DFT results

the (1 1 0) cubic MgPtPdGe surface (F-43m) (film thickness 8.8 Å) was studied in HSE06, where its work function φ equals 4.25 eV.

the (0 0 1) tetragonal RhIn4 surface (P4/mmm) (film thickness 12.0 Å) was studied in r2SCAN, where its work function φ equals 3.82 eV.

A (001)-oriented slab of Sc2ZrN3 (~10 Å thick ({110} of the parent cubic lattice)) was studied in r2SCAN, where its work function φ equals 2.20 eV.

The (10-10) surface of Hf3Ti3Ge2Si (P-62m) (18.1 Å film) was studied in PBEsol, where its work function φ equals 3.84 eV.